Computed values

Crystal & Space group & Case & Functional & Remark & Result \\
\hline
orthorhombic Pt$_{3}$Si & - & electrons & r2SCAN+SOC & The undoped crystal's own electrons and holes change the coefficient by 10 μV/K or more up to 10²¹ per cm³ at 300 K, up to 10²¹ at 600 K and up to 10²¹ at 900 K, and the second set's often at heavier doping and lower temperature too. Those values, of which some even have their sign reversed, hang on the overlap, and on giving electrons and holes the same relaxation time & maximum power factor divided by relaxation time at 300 K 1.4 ×10¹⁰ W/(m K² s); maximum power factor divided by relaxation time at 600 K 1.9 ×10¹⁰ W/(m K² s); maximum power factor divided by relaxation time at 900 K 2.0 ×10¹⁰ W/(m K² s) \\
SrCa6O(PO4)4 & R-3m & holes & HSE06+SOC & The holes are so heavy that they may hop rather than move in bands, which the calculation assumes & maximum power factor divided by relaxation time at 300 K 7.8 ×10¹⁰ W/(m K² s); maximum power factor divided by relaxation time at 600 K 6.7 ×10¹⁰ W/(m K² s); maximum power factor divided by relaxation time at 900 K 5.5 ×10¹⁰ W/(m K² s) \\
Mg3HgSe4 & P-43m & holes & HSE06+SOC & - & (S²σ/τ)_max at T = 300 K subject to abs(S) ≥ 100 μV/K 9.9 ×10¹⁰ W/(m K² s) \\
monoclinic Hg(NO$_{3}$)(OH) & P2$_{1}$/c & holes & r2SCAN+SOC & The holes are so heavy that they may hop rather than move in bands, which the calculation assumes & maximum power factor divided by relaxation time at 300 K 8.9 ×10¹⁰ W/(m K² s); maximum power factor divided by relaxation time at 600 K 11 ×10¹⁰ W/(m K² s); maximum power factor divided by relaxation time at 900 K 9.8 ×10¹⁰ W/(m K² s) \\
tetragonal Ba$_{4}$SbPO & I4mm & electrons & HSE06+SOC & - & maximum power factor divided by relaxation time at 300 K 2.7 ×10¹⁰ W/(m K² s); maximum power factor divided by relaxation time at 600 K 7.0 ×10¹⁰ W/(m K² s); maximum power factor divided by relaxation time at 900 K 11 ×10¹⁰ W/(m K² s) \\
triclinic ZnGa$_{2}$Te$_{3}$Se & P1 & holes & HSE06+SOC & - & (S²σ/τ)_max at T = 300 K subject to abs(S) ≥ 100 μV/K 4.1 ×10¹⁰ W/(m K² s); (S²σ/τ)_max at T = 600 K subject to abs(S) ≥ 100 μV/K 20 ×10¹⁰ W/(m K² s) \\
orthorhombic Ag$_{2}$Se & Pnma & electrons & HSE06+SOC & - & maximum power factor divided by relaxation time at 300 K 3.8 ×10¹⁰ W/(m K² s); maximum power factor divided by relaxation time at 600 K 8.2 ×10¹⁰ W/(m K² s); maximum power factor divided by relaxation time at 900 K 13 ×10¹⁰ W/(m K² s) \\
CuPt-ordered In$_{0.5}$Ga$_{0.5}$P & R3m & holes & HSE06+SOC & - & maximum power factor divided by relaxation time at 300 K 9.3 ×10¹⁰ W/(m K² s); maximum power factor divided by relaxation time at 600 K 32 ×10¹⁰ W/(m K² s); maximum power factor divided by relaxation time at 900 K 60 ×10¹⁰ W/(m K² s) \\